With HSE06-D3(BJ)//r²SCAN+rVV10, we obtain for the reaction Sn* + 4 F* + 3 C2H6(g) → Sn vacancy + SnF(C2H5)3(g) + 3 HF(g) at a top Sn atom (originally bonded to 6 F) on SnF4(001) (1.65 nm² cell) (remark: r2SCAN+rVV10 missed its lab check on which materials etch) an overall reaction energy, normalised to the number of atoms removed of 5.84 eV.
With r²SCAN ΔSCF on r²SCAN+rVV10 geometries, we obtain for a surface Zr atom (bonded to 6 O, and to N of the adsorbate; 1.4 Å below the adsorbate-free surface's top heavy atom) beside intact adsorbed NF3 on clean monoclinic ZrO₂(1̄11) slab (surface coverage 0.75 nm⁻²) (remark: its lab check passed, but had no case like this; at best metastable, as a reacted form is lower; less sure for a transition metal in a compound) a Zr 3d5/2 chemical shift referenced to the substrate's own Zr 3d5/2 line of 0.04 eV, an initial-state contribution to the Zr 3d5/2 core-level shift relative to the substrate peak of -0.04 eV and a Zr 3d5/2 core-level shift from the substrate line (final-state part only) of 0.08 eV.
Calculations on sulfur incorporated on the carbon sublattice adjacent to a carbon self-interstitial (S_{C}–Cᵢ) in 4H-SiC (at the h site of C, total magnetic moment 1 μ_B for q = +1 and 0 μ_B for q = 0, metastable configuration for q = +1) with DD-r²SCAN (remark: it has rearranged away from the named sites; one vibration describes it poorly; such values missed their lab check) yield a mean number of phonons emitted (Huang–Rhys factor) on relaxing in charge state +1 from the charge 0 geometry of 19, a 1D effective phonon energy ħΩ, charge +1, +1/0 CCD of 35 meV, a mean number of phonons emitted (Huang–Rhys factor) on relaxing in charge state 0 from the charge +1 geometry of 16, a 1D effective phonon energy ħΩ, charge 0, +1/0 CCD of 57 meV and a photoluminescence linewidth at 0 K for recombination of a valence-band hole with the defect in charge state 0 of 0.29 eV.
Calculations on P42/nmc tetragonal Hf₀.₇₅Zr₀.₂₅O₂, Sc on 12.5% of cation sites, compensating O vacancies on 3.12% of O sites (unstressed, disorder represented by a single Hf₂₁Zr₇Sc₄O₆₂ quasirandom cell) with r²SCAN+rVV10 yield an effective coordination number of scandium of 6.3, a mean bond distance of Sc to its bonded neighbours of 2.146 Å, an effective coordination number of hafnium of 6.8, a mean bond distance of Hf to its bonded neighbours of 2.141 Å, an effective coordination number of zirconium of 7.0 and a mean bond distance of Zr to its bonded neighbours of 2.165 Å.
With r²SCAN+rVV10, we obtain for the band of the C-O stretch of CO bonded to Mo (the 3rd highest in wavenumber of 3 such; one mode per cell) at the reacting site after the step Mo(CO)6 → Mo(CO)5* + CO* on bare W(110) (1.1 nm² cell) (remark: the product may have lower forms) an average length of the stretching bonds of 1.149 Å and a Cartesian harmonic force constant k coupling the two atoms along their bond of 99.1 eV/Å².
With r²SCAN+rVV10, we obtain for P42/nmc tetragonal HfO₂, Sc on 6.25% of cation sites, compensating O vacancies on 1.56% of O sites (epitaxial constraint: polar phase (111), biaxial strain +1%, orientation of lowest energy for this phase, 1 SQS, Hf₃₀Sc₂O₆₃) (remark: this method missed its lab check; the tetragonal cell is distorted, and is tetragonal only on average) a ΔE relative to the polar Pca2_1 film of 42.9 meV per formula unit.
Calculations on antipolar orthorhombic (Pbca) ZrO₂ co-doped with 6.25 cat.% Sr and 12.5 cat.% Nb (unstressed, disorder represented by a single Zr₂₆Nb₄Sr₂O₆₄ quasirandom cell) with HSE06 on r²SCAN+rVV10 geometries (remark: not checked against measurements) yield a HOMO offset relative to the polar orthorhombic Pca2_1 phase, with levels aligned at the anions of 0.37 eV and a ΔE_CBM vs polar Pca21 phase (anion alignment) of -0.16 eV.
With PBEsol ΔSCF on r²SCAN+rVV10 geometries, we obtain for a surface In atom (bonded to 5 O, and to Br of the adsorbate; 1.6 Å below the adsorbate-free surface's top heavy atom) beside reacted HBr (split into Br (on In) and H (on O)) on hydroxylated bixbyite In2O3(111), with 3.4 bridging OH per nm² (coverage 0.56 per nm²) (remark: its lab check passed, but had no case like this; other products may be lower) an In 3d5/2 chemical shift referenced to the substrate's own In 3d5/2 line of 0.58 eV.